Calculated properties

With r²SCAN+U, we obtain for Mg₃FeO₄ in C2/m an E_f of -2.63 eV per atom.